{"compound": "bare NiAl(110) surface", "system": "surface Ni atom (bonded to 6 Al and 4 Ni, and to Br of the adsorbate; 0.2 Å below the adsorbate-free surface's top heavy atom; one of 2 alike) beside reacted SiBr4 (split into Br3Si (on Al and Ni) and Br (on Al and Ni)), coverage 1.08 per nm²", "method": "r2SCAN+rVV10", "remark": "other products may be lower", "distance from Ni to its nearest bonded Al neighbour [Å]": 2.39, "distance from Ni to its farthest bonded Al neighbor [Å]": 2.58, "shortest Ni–Ni bond length [Å]": 2.78, "longest Ni–Ni bond length [Å]": 2.88, "substrate–adsorbate bond distance d(Ni–Br) [Å]": 2.55}